Simulation summary

GGA-PBEsol run on hexagonal close-packed Re, pressure: 10 GPa finished: density of states within about 0.2 eV of the Fermi level = 0.767 states/eV per atom, Drude plasma energy (mean over directions) = 7.962 eV, Drude plasma energy (in the basal plane) = 7.344 eV, Drude plasma energy (along c) = 9.072 eV, resistivity times mean free path, ρλ (mean over directions) = 5.660 10⁻¹⁶ Ω m², resistivity times mean free path, ρλ (in the basal plane) = 6.608 10⁻¹⁶ Ω m²
r²SCAN run on B2 WMo (space group Pm-3m) finished: density of states within about 0.2 eV of the Fermi level = 0.467 states/eV per atom, mean Fermi velocity = 6.578 10⁵ m/s, Drude plasma energy (mean over directions) = 7.367 eV, resistivity times mean free path, ρλ (mean over directions) = 7.504 10⁻¹⁶ Ω m²